MACE-MPA-0 (machine-learned potential) predicts that epsilon-Fe2N-type tungsten hemicarbide ((11-20) plane strained biaxially by -1%) has an average volume per atom of 12.6 Å³/atom. DFT-PBEsol gives RbCaClBr2 (Cmcm) (on the lattice of KCaClBr2) a K0 of 29 GPa. DFT-PBEsol predicts that the Ni-Au-Ag-Sn compound NiAuAgSn2 (P3m1, trigonal) has a volumetric mass density of 10.55 g/cm3, a mean nearest-neighbour distance of 2.670 Å, a unit cell dimension a of 4.411 Å, a cell length c of 5.617 Å and a mean distance between the nickel site and the 11 closest atoms of 2.824 Å. DFT (r2SCAN) gives Cu2CdTiSe4 (copper cadmium titanium selenide) (Pmm2, orthorhombic) an average volume per atom of 23.5 Å³/atom. B3LYP predicts that BaOsF6 (barium osmium fluoride) (R-3m, rhombohedral) has a largest on-site spin moment of 1.042 μ_B. DFT-PBEsol predicts that AuIF6 (Fm-3m, cubic) has a theoretical band gap Eg of 0.47 eV. PET-OMat-S (machine-learned potential) predicts that Rb2TiBr4I2 (C2/m) has an average volume per atom of 38.8 Å³/atom. DFT (r2SCAN) predicts that LaTaN2O (P3221) has a ΔEf of -2.28 eV per atom. MACE-MPA-0 (machine-learned potential) gives the Co-Pt compound CoPt2 (I4/mmm, tetragonal) an average volume per atom of 14.3 Å³/atom. DFT-PBEsol predicts that the Rb-K-Hg-Bi compound Rb2KHg3Bi2 (R-3m, rhombohedral) (lattice fixed to that of Rb2KAu3Bi2) has a DOS within ~0.2 eV of EF of 0.750 states/eV per atom. DFT (r2SCAN) gives CeIr3B (cerium iridium boride) (Pm-3m, cubic) (remark: doubtful: the average over energy may be far from the value at the Fermi level itself, and can even change the other way) a DOS within ~0.2 eV of EF of 1.713 states/eV per atom. DFT (LDA) predicts that the Co-Ni-Pt compound Co2NiPt3 (P3m1, trigonal) (remark: doubtful: it includes the strain energy of another functional's geometry) has a ΔEf of 0.04 eV per atom.